Simulation summary

Calculations on GaMe3 adsorbed on hydroxylated α-Al2O3(0001), with 5.1 terminal OH and 5.1 bridging OH per nm² (associative (non-dissociative) adsorption at 0.73 nm⁻²) with RPBE-D3//r2SCAN+rVV10 (remark: not checked against measurements) yield an E_slab+ads − E_slab − E_ads,free of -0.74 eV.
With HSE06 on r2SCAN+rVV10 geometries, we obtain for layered hexagonal (held flat) GaN with Mg on 16.7% of the cation sites and Hf on 16.7% of the cation sites (clamped to the wurtzite phase's (0001) plane at 0% biaxial strain, one quasi-random Ga32Mg8Hf8N48 cell) (remark: not checked against measurements) an energy relative to the wurtzite film of 352.9 meV per formula unit.
Calculations on a Zn atom (bonded to 4 O and 1 H; to 4 O without the defect; 2.02 Å from the defect) at interstitial H (charge -1; as H on metal; nearest metals Zn at 1.5 Å, Zn at 2.0 Å, Zn at 2.7 Å, Zn at 2.8 Å and Zn at 3.0 Å) in amorphous Ga-Zn oxide (Ga:Zn = 1:5) with r²SCAN (remark: such values missed their lab check; a learned potential made the glass; usually not the lowest form at this charge; the sign means little, as η is near 1) yield an electric quadrupole interaction constant C_Q(⁶⁷Zn) of 9.1 MHz and an asymmetry parameter η of the electric field gradient tensor of 0.94.
With r2SCAN+rVV10, we obtain for the reaction O-H* + SiH(NMe2)3 → O-SiH(NMe2)2* + HNMe2 (first ligand exchange) on hydroxylated wurtzite ZnO(101̄0) with 3.0 terminal OH, 3.0 bridging OH and 3.0 H₂O per nm² (periodic surface cell, 1.34 nm²) (remark: this method missed its lab check on barriers; a higher saddle may lie on the way; a lower path may exist) an activation energy from the adsorbed state of 0.46 eV and a transition state energy with respect to the isolated reactants of -0.40 eV.
Calculations on Sc on Hf's site next to Ta on Hf's site in HfZrO4 in Pc (polar orthorhombic phase, Hf and Zr in alternate (001) planes, charge +1, spin 1/2, about C1 symmetry, nucleus: Sc with 7 O at 2.11 to 2.42 Å, part of the defect, 2.16 Å from the atom with the most spin) with HSE06 yield a spin density integrated over the atom's Voronoi cell of -0.010 electrons, a site-projected net spin of s character (PAW sphere) of -0.001 electrons, a Np↑ − Np↓ in the atom's PAW sphere of -0.002 electrons and a d-orbital spin population in the atom's PAW sphere of -0.010 electrons.
With B3LYP-D4/C-PCM, we obtain for the third intermediate in the aqueous cleavage of the Si-O bond of SiF3-OZr(OH)3 (a cluster model of a silicate of Zr) by water (3 further explicit waters, in pure water, associative path; at this point: adduct) a length of the Si–O bond to the leaving group of 1.803 Å.
With DD-PBE0 on HSE06 geometries, we obtain for Mg on the Si site paired with Mg on the Si site in 4H-silicon carbide (4H polytype, charge -1, spin 3/2, on the hexagonal site of Si and the quasi-cubic site of Si, about C1 symmetry, nucleus: C with 3 Si at 1.85 to 1.87 Å and 1 Mg at 2.17 Å, 3.52 Å from the atom with the most spin) an A_iso(¹³C) of 12.6 MHz, a b(¹³C) (where A∥ = a + 2b) of 15.9 MHz and a spin density integrated over the atom's Voronoi cell of 0.499 electrons.
With RPBE//r2SCAN+rVV10, we obtain for the reaction In(CH3)3(g) + NH2* → NH(In(CH3)2)* + CH4(g) (exchange with a surface group; the two bonds swap partners) at a surface Ga atom on H-precovered GaN(0001), reaction site excepted (H coverage of 3/4 monolayer, adjacent Ga-H group, surface supercell of 1.05 nm²) (remark: not checked against measurements; a higher saddle may lie on the way; the saddle covers only a later part of the step; the saddle covers only part of the step; the surface rearranged as it relaxed) a reverse activation energy from an intermediate of 0.34 eV.
Calculations on an adlayer of CH3 on Al/Ru-terminated RuAl(110) (1.01 nm² cell) with rev-vdW-DF2 yield a work function at a coverage of 10.9 per nm² of 4.50 eV, a mean atoms-in-molecules (Bader) net charge per adsorbate at 10.9 per square nanometre of -0.35 e, a work function at a coverage of 11.8 per nm² of 4.10 eV and a mean atoms-in-molecules (Bader) net charge per adsorbate at 11.8 per square nanometre of -0.37 e.
Calculations on substitutional boron on an tantalum site in a-Ta₅₀N₃₂O₁₈ (average over sites) with r²SCAN (remark: not checked against measurements; a learned potential made the glass; only 2 sites gave a value; sites were chosen for an easy hop of the host's atom) yield an activation barrier for a jump into an adjacent vacant Ta site of 1.39 eV.
Calculations on gaseous SeO3 (name: selenium trioxide) with binary-encounter-Bethe (BEB) theory on G0W0 levels//ωB97X-D3(BJ) (remark: not checked against measurements) yield a peak position of the electron-impact ionization cross section of 94 eV.
With a mean-field microkinetic model on optB88-vdW//rev-vdW-DF2 (worse than guessing on published processes), we obtain for thermal ALD of Rh on Rh(100) from Rh(hfac)(CO)2, then O3, then H2 (doses: 10 Pa for 2 s then 100 Pa for 10 s then 100 Pa for 10 s, with 5 s purges, hfac: hexafluoroacetylacetonate) (remark: this model missed its lab check; the model has no sink for the precursor's carbon, so any that stays limits growth; no sign that the precursor is stable; saturation is unsure, as dense layers rebuild the surface) a highest temperature of the ALD window, scanned from 50 to 400 °C of 400 °C.
With r2SCAN+rVV10, we obtain for the Cl_S + Cl_S defect pair, side by side in one S plane, in free-standing 1L 2H-MoS₂ (remark: such values missed their lab check) a double donor level (1+/2+) above Ev of 0.08 eV, a double donor level (1+/2+) below Ec of 1.69 eV, a charge-state transition energy E(+2/+1) on the absolute vacuum scale of -6.08 eV, a donor level (0/1+) above Ev of 1.00 eV, a donor level (0/1+) below Ec of 0.77 eV and a charge-state transition energy E(+1/0) on the absolute vacuum scale of -5.16 eV.
Calculations on the surface step with line direction [1̄21̄0] on the (101̄0) plane of hexagonal cobalt (Co) in P6₃/mmc, No. 194 (one-layer step derived from non-reconstructed vicinal (303̄1), 11.9 Å terraces capped by a narrowly spaced plane pair, second most energetically favorable edge termination at the PBEsol level, its lowest-coordination site being Co with 6 nearest neighbors) with PBEsol (remark: such dipoles came out smaller than the few measured ones) yield a step-edge dipole p_step per unit cell along the step (positive if the work function drops) of 0.224 D.
With PBEsol on HSE06 geometries, we obtain for Li on Mg's site next to a vacancy of Mg in MgO in Fm-3m (charge -1, spin 1, about C2v symmetry, nucleus: Mg with 6 O at 2.03 to 2.15 Å, 2.1 Å from the atom with the most spin, mean of 2 alike) a ²⁵Mg quadrupolar coupling constant CQ of -1.48 MHz and a spin density integrated over the atom's Voronoi cell of -0.003 electrons.
Calculations on the Pd interstitial in zinc-blende cadmium sulfide with r²SCAN yield a Bader charge on Pd for defect charge state q = +2 of 0.26 e, a Bader charge on Pd for defect charge state q = +1 of 0.13 e and a Bader charge on Pd for defect charge state q = 0 of -0.10 e.
Calculations on the band of the symmetric Ru-C stretch of CH3 bonded to three Ru (one mode per cell) at the reacting site after the step OMe* → O* + CH3* (earlier: OMe is adsorbed alone) on Ru(0001) with no preadsorbed species (supercell cross-section 1.0 nm²) with PBEsol (remark: the product may have lower forms) yield a ⟨d⟩ of the stretching bonds of 2.239 Å.
Calculations on cleavage fracture on (112̄0) planes in rhombohedral lithium tantalate (LiTaO₃) in R3c, No. 161 (LiNbO₃-type, non-planar (corrugated) cut, the two halves interlocking by 0.72 Å, O-terminated on both sides) with r²SCAN yield a rigid-body separation energy E_sep at a crack opening of 1.4 Å of 3.688 J m⁻², a rigid-body separation energy E_sep at a crack opening of 1.9 Å of 4.410 J m⁻², a rigid-body separation energy E_sep at a crack opening of 2.6 Å of 4.855 J m⁻², a rigid-body separation energy E_sep at a crack opening of 3.6 Å of 5.047 J m⁻² and an unrelaxed cleavage energy at full separation of 5.103 J m⁻².
With ωB97M-V/C-PCM//B3LYP-D4, we obtain for the aqueous reaction Si(OH)(CH3)(OSiH3)2 + NH2OH → CH4 + Si(OH)(ONH2)(OSiH3)2 (undissociated molecules at 1 mol/L in pure water, no explicit solvent) (remark: checked against only a few measurements) a Gibbs free energy of reaction at 25 °C of -89.1 kJ mol⁻¹.
With r2SCAN+rVV10, we obtain for the etch step (*Ge)(*GeH)GeF2 + HF(g) → (*GeH)GeF3 + *GeH (HF breaking the Ge-Ge back bond; once the site has reacted with 1 HF) on slab of Ge(110) whose top-layer atoms are each capped with one H (supercell cross-section 1.36 nm²) (remark: its k-points omit Γ, so the gap may be too wide) a highest occupied level of the slab relative to the vacuum level before reaction of -5.24 eV and an energy of the lowest unoccupied state of the initial slab, referenced to vacuum of -3.19 eV.
With DD-r2SCAN, we obtain for Hf on the Ga site paired with a Ga vacancy in beta-gallium oxide (first Ga site 4-coordinate by O, mean 1.84 Å, second Ga site 4-coordinate by O, mean 1.84 Å, spin-only moments 2 μB (charge 0) and 1 μB (charge -1)) (remark: it has rearranged away from the named sites; one charge is never the lowest (negative U); such values missed their lab check) an Eem^vert (e⁻ capture, initial q = 0) of 1.40 eV and an optical ionization energy (vertical) for electron detrapping from charge -1 of 4.17 eV.
Calculations on dissolved La in HfB2 in P6/mmm (rich limits set by the pure elements or spontaneous vacancies, ignoring other compounds) with optB86b-vdW on r2SCAN geometries (remark: the same calculation in r2SCAN missed its lab check; may not be converged with the cell's size; this route is in doubt) yield an equilibrium activation energy Q for diffusion via Hf vacancies in the Hf-rich limit, measured from its lowest-energy site of 10.99 eV and a Q (V_Hf mechanism, equilibrium, B-rich, from the most stable site) of 7.87 eV.
With HISS, we obtain for hydrogen interstitial (H_i) in a-Al-Sn-Zn-O with Al:Sn:Zn = 1:2:4 (average over sites) (remark: a learned potential made the glass; leaves out levels buried in the valence band, so may be too shallow) an EKS(H, occupied) − EC at charge state -1 of -3.10 eV.
Calculations on polar Pca2₁ HfO₂ with cation-site fractions of 6.25% Y and 6.25% Ta ((001) thin film, in-plane biaxial strain 0%, one Hf₂₈Y₂Ta₂O₆₄ quasirandom supercell, homogeneous ferroelectric switching along the polar/spacer layer-exchange path) with r²SCAN (remark: the same calculation in r2SCAN+rVV10 missed its lab check; real films switch at far lower fields) yield a forward intrinsic coercive field (maximum-slope estimate from the switching path) of 14.9 MV/cm and a theoretical intrinsic coercivity from the steepest slope of the polarization-reversal path, backward of 13.4 MV/cm.